Computed values

formula, system, functional, remark, result
the transition state of the gas-phase ligand exchange PtCl2(CO)2 + SiH(CH3)3 → PtHCl(CO)2 + SiCl(CH3)3, singlet path, ωB97X-D3(BJ), -, incipient Si–Cl bond distance 2.89 Å; MBO(Si···Cl) for the bond being formed 0.26
initial complex of ZrCl4 with SiH(CH3)3 on the gas-phase ligand-exchange pathway to ZrHCl3 + SiCl(CH3)3, multiplicity = 1, ωB97X-D3(BJ), -, r(Si–Cl) for the bond made in the reaction 3.66 Å; Si–Cl Mayer BO (bond made in the reaction) 0.00
the transition state of the gas-phase protolysis SiH2Cl2 + HN(CH3)2 → SiH2ClN(CH3)2 + HCl, singlet path, ωB97X-D3(BJ), -, breaking silicon–chlorine bond distance 3.31 Å; Mayer bond order of the breaking Si–Cl bond 0.11; breaking hydrogen–nitrogen bond distance 1.24 Å; Mayer bond order of the breaking H–N bond 0.45; incipient Si–N bond distance 1.78 Å; MBO(Si···N) for the bond being formed 0.93
reactant complex (RC) of the silylation CuCl(g) + Si2Cl6(g) → Cu(SiCl3)(g) + SiCl4(g), multiplicity = 1, ωB97X-D3(BJ), -, r(Si–Cl) for the bond made in the reaction 5.06 Å; Si–Cl Mayer BO (bond made in the reaction) 0.00
gas-phase SiH2Cl2 activation by Pt(CH3)2 through oxidative addition to yield Pt(SiH2Cl)(CH3)2Cl, -, ωB97X-D3(BJ), -, Si–Cl distance in the product (broken bond) 3.73 Å; Mayer bond order of the broken Si-Cl bond in the product 0.04; product Pt-Si bond length (bond formed by the reaction) 2.25 Å; Mayer's bond order for the new platinum-silicon bond in the reaction product 0.99; product Pt-Cl bond length (bond formed by the reaction) 2.31 Å; Mayer's bond order for the new platinum-chlorine bond in the reaction product 0.79
first transition state in the aqueous cleavage of the Si-Cl bond of SiCl2(OH)-Cl by HF2⁻, "3 further explicit waters, etchant at 1 mol/L, associative path; at this point: Si-F forms and H transfer", B3LYP-D4/C-PCM, -, Si–Cl distance to the leaving group 2.072 Å; magnitude of the imaginary frequency ν‡ 185 cm⁻¹; Si···F distance for the bond being formed 2.343 Å; angle between the forming bond and the leaving-group bond 80 °
transition state for the oxidative addition reaction Pt(CH3)2 + SiH2Cl2 → Pt(SiH2Cl)(CH3)2Cl in the gas phase, step 2 of 2 on the singlet surface, ωB97X-D3(BJ), -, r_Si–Cl (bond cleaved in the reaction) 2.46 Å; Mayer bond order of the Si–Cl bond broken in the reaction 0.57; r(Pt–Si) for the bond made in the reaction 2.30 Å; Pt–Si Mayer BO (bond made in the reaction) 0.82; r(Pt–Cl) for the bond made in the reaction 2.40 Å; Pt–Cl Mayer BO (bond made in the reaction) 0.47
[SiCl(CH3)3···Si(CH3)(OSiH3)3]‡ transition state on the gas-phase pathway to Si(CH3)4 + SiCl(OSiH3)3, "singlet path, step 1 of 2; second reactant: a molecular model of a methyl; surface modeled: a low-k organosilicate", ωB97X-D3(BJ), "another of the model's groups binds in the highest saddle, which may lie too low", r(Si–Cl) for the bond made in the reaction 3.46 Å; Si–Cl Mayer BO (bond made in the reaction) 0.08
gas-phase reaction SiCl4 + H2O2 → SiCl3OOH + HCl, -, ωB97X-D3(BJ), -, "bond length r(Si–Cl) (reactant 1, reacting bond) 2.02 Å; Mayer bond index for the Si-Cl bond that reacts in the first reactant 1.25; atomic charge of Si in the first reactant from Hirshfeld population analysis 0.34 e; length of the reacting H–O bond in the second reactant 0.97 Å; Mayer bond order (MBO) of the reactive H–O bond in the second reactant 0.98"
Si(OSiH3)3–Cl in an aqueous environment, before the bond indicated by the dash is attacked, B3LYP-D4/C-PCM, -, Si–Cl distance to the leaving group 2.071 Å
second transition state in the aqueous cleavage of the Si-Cl bond of Si(OSiH3)(OH)2-Cl (a cluster model of SiO2 with leftover Cl) by acid hydrolysis with H3O⁺, "3 further explicit waters, etchant at 1 mol/L, associative path; at this point: Si-Cl breaks and H transfer", B3LYP-D4/C-PCM, -, Si–Cl distance to the leaving group 2.567 Å; magnitude of the imaginary frequency ν‡ 225 cm⁻¹
gaseous SiCl(SH)⁻, "doublet, anion of: chloro(sulfanyl)silicon", ωB97X-D3(BJ), -, R_Si–Cl 2.229 Å; R_Si–S 2.239 Å; Cl–Si–S valence angle 99 °
gaseous SiH2Cl2, -, PBE0-D3(BJ), -, R(Si-Cl) 2.04 Å; R(Si-H) 1.47 Å
abstraction reaction SiH2Cl2 + SiCl3 → SiH2Cl + SiCl4 in the gas phase, -, ωB97X-D3(BJ), -, r_Si–Cl (new bond in product 2) 2.02 Å; second-product Mayer bond order for the newly created Si–Cl bond 1.25; Si Hirshfeld charge (product 2) 0.34 e
the intermediate in the aqueous cleavage of the Si-Cl bond of Si(SiH3)3-Cl (a cluster model of silicon after a halogen's etch) by water (helped by HF), "3 further explicit waters, etchant at 1 mol/L, associative path; at this point: adduct", B3LYP-D4/C-PCM, -, Si–Cl distance to the leaving group 2.544 Å; internuclear separation R(Si–O) of the new bond 1.920 Å; new bond–leaving group bond angle 178 °
gaseous SiCl(OMe)3⁺, "doublet, cation of: chlorotrimethoxysilane", ωB97X-D3(BJ), -, R_Si–Cl 1.987 Å; min. Si-O distance (centre to ligand) 1.581 Å; max. central atom-ligand distance d(Si-O) 1.754 Å; minimum Cl-Si-O angle 106 °; max. bond angle Cl-Si-O 117 °; minimum bond angle θ(O–Si–O) 95 °
the reactant complex of the gas-phase silylation RhCl(CO)2 + Si2H6 → Rh(SiH3)(CO)2 + SiH3Cl, singlet, ωB97X-D3(BJ), -, r(Si–Cl) for the bond made in the reaction 3.81 Å; Si–Cl Mayer BO (bond made in the reaction) 0.00
transition state of the gas-phase reaction HfCpCl3 + cyclo[NHSiH2NHSiH2] → Hf(NHSiH2NHSiH2Cl)CpCl2, singlet path; second reactant: a molecular model of a silazane ring of two Si; surface modeled: silicon nitride, ωB97X-D3(BJ), -, incipient Si–Cl bond distance 2.18 Å; MBO(Si···Cl) for the bond being formed 0.81
product complex for the gas-phase ligand-exchange reaction SiHCl3 + AlH3 → SiH2Cl2 + AlH2Cl, multiplicity = 1, ωB97X-D3(BJ), -, r_Si–Cl (bond cleaved in the reaction) 3.25 Å; Mayer bond order of the Si–Cl bond broken in the reaction 0.09; r_Al–H (bond cleaved in the reaction) 3.26 Å; Mayer bond order of the Al–H bond broken in the reaction 0.00; r(Si–H) for the bond made in the reaction 1.47 Å; Si–H Mayer BO (bond made in the reaction) 0.95
activated complex in the gas-phase reaction between SiCl(CH3)3 and cyclic OSiH2OSiH2OSiH2 yielding Si(CH3)3(OSiH2OSiH2OSiH2Cl), singlet path; second reactant: a molecular model of a siloxane ring of three Si; surface modeled: silica, ωB97X-D3(BJ), -, incipient Si–Cl bond distance 2.62 Å; MBO(Si···Cl) for the bond being formed 0.37
transition state of the gas-phase ligand metathesis of SiHCl3 with SiH2I2 yielding SiHCl2I and SiH2ClI, on the singlet potential energy surface, ωB97X-D3(BJ), -, breaking silicon–chlorine bond distance 2.53 Å; Mayer bond order of the breaking Si–Cl bond 0.49; breaking silicon–iodine bond distance 2.53 Å; Mayer bond order of the breaking Si–I bond 0.84; incipient Si–I bond distance 2.52 Å; MBO(Si···I) for the bond being formed 0.88
"transition state in the vapor-phase reaction of SiCl3(CH2CH2CH3) and Si(NH2)4 (product Si(NH2)3(NHSiCl2(CH2CH2CH3)), byproduct HCl)", "singlet path, step 1 of 2; second reactant: a molecular model of an amino group; surface modeled: silicon nitride", ωB97X-D3(BJ), -, r_Si–Cl (bond cleaved in the reaction) 2.95 Å; Mayer bond order of the Si–Cl bond broken in the reaction 0.26; r_H–N (bond cleaved in the reaction) 1.06 Å; Mayer bond order of the H–N bond broken in the reaction 0.77; r(Si–N) for the bond made in the reaction 1.82 Å; Si–N Mayer BO (bond made in the reaction) 0.94
intermediate of the gas-phase reaction SiCl3(CH2CH2CH3) + Si(NH2)4 → SiCl2(NH2)(CH2CH2CH3) + SiCl(NH2)3, "singlet, whose only reacting bonds are the old Si-N and the new Si-N, off the path; second reactant: a molecular model of an amino group; surface modeled: silicon nitride", ωB97X-D3(BJ), -, r_Si–Cl (bond cleaved in the reaction) 3.89 Å; Mayer bond order of the Si–Cl bond broken in the reaction 0.00; r_Si–N (bond cleaved in the reaction) 1.84 Å; Mayer bond order of the Si–N bond broken in the reaction 0.81; r(Si–N) for the bond made in the reaction 1.78 Å; Si–N Mayer BO (bond made in the reaction) 1.00
gas-phase oxidative addition IrCp(CO) + SiH2Cl2 → Ir(SiH2Cl)CpCl(CO), -, ωB97X-D3(BJ), -, Si–Cl distance in the product (broken bond) 2.94 Å; Mayer bond order of the broken Si-Cl bond in the product 0.12; product Ir-Si bond length (bond formed by the reaction) 2.33 Å; Mayer's bond order for the new iridium-silicon bond in the reaction product 0.86; product Ir-Cl bond length (bond formed by the reaction) 2.35 Å; Mayer's bond order for the new iridium-chlorine bond in the reaction product 0.76
the transition state of the gas-phase silylation SiHCl3 + Si2Cl6 → SiHCl2SiCl3 + SiCl4, singlet path, ωB97X-D3(BJ), -, incipient Si–Cl bond distance 2.18 Å; MBO(Si···Cl) for the bond being formed 0.80
the reactant complex of the gas-phase ligand exchange HfCl4 + SiH3N(CH3)2 → Hf(N(CH3)2)Cl3 + SiH3Cl, singlet, ωB97X-D3(BJ), -, r(Si–Cl) for the bond made in the reaction 3.23 Å; Si–Cl Mayer BO (bond made in the reaction) 0.05
the first transition state in the aqueous cleavage of the Si-Cl bond of Si(OSiH3)(OH)2-Cl (a cluster model of SiO2 with leftover Cl) by F⁻, "3 further explicit waters, etchant at 1 mol/L, associative path; at this point: Si-F forms", B3LYP-D4/C-PCM, -, Si–Cl distance to the leaving group 2.143 Å; magnitude of the imaginary frequency ν‡ 151 cm⁻¹; Si···F distance for the bond being formed 2.344 Å; angle between the forming bond and the leaving-group bond 178 °
the reactant complex of the gas-phase ligand exchange PtCl2(CO)2 + SiH3N(CH3)2 → Pt(N(CH3)2)Cl(CO)2 + SiH3Cl, singlet, ωB97X-D3(BJ), -, r(Si–Cl) for the bond made in the reaction 4.43 Å; Si–Cl Mayer BO (bond made in the reaction) 0.00
transition state of the gas-phase ligand metathesis of SiCl4 with Zn(C2H5)2 yielding SiCl3CH2CH3 and Zn(C2H5)Cl, on the singlet potential energy surface, ωB97X-D3(BJ), -, breaking silicon–chlorine bond distance 2.09 Å; Mayer bond order of the breaking Si–Cl bond 1.03; breaking zinc–carbon bond distance 2.05 Å; Mayer bond order of the breaking Zn–C bond 0.62; incipient Si–C bond distance 2.45 Å; MBO(Si···C) for the bond being formed 0.43
initial complex of NbCl5 with SiH(CH3)3 on the gas-phase ligand-exchange pathway to NbHCl4 + SiCl(CH3)3, multiplicity = 1, ωB97X-D3(BJ), -, r(Si–Cl) for the bond made in the reaction 3.56 Å; Si–Cl Mayer BO (bond made in the reaction) 0.00
reactant complex (RC) for the ligand-exchange reaction RhCl(PF3)2 + SiH3N(CH3)2 → Rh(N(CH3)2)(PF3)2 + SiH3Cl in the gas phase, multiplicity = 1, ωB97X-D3(BJ), -, r(Si–Cl) for the bond made in the reaction 3.06 Å; Si–Cl Mayer BO (bond made in the reaction) 0.10
second transition state in the aqueous cleavage of the Si-Cl bond of SiCl3-Cl by water (helped by HF), "3 further explicit waters, etchant at 1 mol/L, associative path; at this point: Si-O forms", B3LYP-D4/C-PCM, -, Si–Cl distance to the leaving group 2.173 Å; magnitude of the imaginary frequency ν‡ 39 cm⁻¹; Si···O distance for the bond being formed 3.017 Å; angle between the forming bond and the leaving-group bond 77 °